At the rMS-RPBEl level, the Vac_Ti^{0} defect in a sheet of Hf2TiSe6 (36-atom cell) shows a theoretical maximum bandgap in the neighbourhood of the Fermi energy of 0.474 eV and a theoretical E_gap (HOMO-LUMO) of 0.000 eV.
According to r²SCAN, I substituting for S in Ba2Ag2S2Se [P-1] (1 in 10) has a theoretical maximum bandgap in the neighbourhood of the Fermi energy of 1.236 eV and a theoretical E_gap (HOMO-LUMO) of 0.000 eV.
According to CAM-B3LYP, the Vac_Te^{0} defect (next to 2 Hg and 2 Zn) in PbHgZn2Te4 [Pmm2] (32-atom cell) has a theoretical maximum bandgap in the neighbourhood of the Fermi energy of 3.268 eV and a theoretical E_gap (HOMO-LUMO) of 3.268 eV.
According to r2SCAN+D4, Cd6HgTe7 [R3m] has a theoretical maximum bandgap in the neighbourhood of the Fermi energy of 0.682 eV and a theoretical E_gap (HOMO-LUMO) of 0.682 eV.